Computed values

r2SCAN and r2SCAN+rVV10 gives V₂MgO₂F₈ (C2/m, #12) an electronic contribution to the dielectric constant of 2.30, an ionic part of the relative permittivity of 2.31, a n of 1.52, a Δn of 0.057, a reflectance in the transparent region below the gap of 0.042 and an electronic polarisability of 12.9 Å³ per formula unit.
r2SCAN meta-GGA gives baddeleyite-type niobium oxynitride (P2₁/c, #14) a strongest IR peak position of 431 1/cm, an intensity of the strongest IR band of 1270 km/mol, a sum of IR intensities of 6417 km/mol and a highest polar longitudinal optical phonon frequency of 805 1/cm.
r2SCAN+rVV10 and r2SCAN gives GaAlSe3 (Cc) an elastic tensor component C11 of 75.6 GPa, an elastic tensor component C12 of 22.7 GPa, an elastic tensor component C13 of 16.3 GPa, an elastic tensor component C22 of 66.0 GPa, an elastic tensor component C23 of 15.0 GPa and an elastic tensor component C33 of 98.2 GPa.
r2SCAN meta-GGA predicts that PdMgO₃ (R3c, #161) (evaluated at temperature T = 300 K) has a κ_L along a in a single 100 nm grain of 16 W/mK, an intragrain lattice thermal conductivity along b for a grain size of 100 nm of 16 W/mK and a lattice thermal conductivity along the c axis within a single 100 nm grain of 19 W/mK.
r2SCAN meta-GGA gives V₅Tl₃O₁₄ (P31m, #157) a calculated minimum direct band gap with spin-orbit coupling of 2.09 eV.
r2SCAN+U predicts that MnMgO₄ (C222₁, #20) has a net magnetic moment μ of 0.2 μ_B/atom.
r2SCAN+U+rVV10 gives VO(SeO3)·H2O (P-1) an average frequency weighted by the V partial VDOS of 328 1/cm, an average frequency weighted by the H partial VDOS of 1637 1/cm, an average frequency weighted by the Se partial VDOS of 258 1/cm and an average frequency weighted by the O partial VDOS of 437 1/cm.
r2SCAN meta-GGA predicts that La2P3N7 (C2/c) (at 300 K) has a median mean free path of heat carriers of 140 nm, a median phonon group velocity (heat-carrying modes) of 3.8 km s⁻¹ and a τ_median of heat-conducting phonons of 27 ps.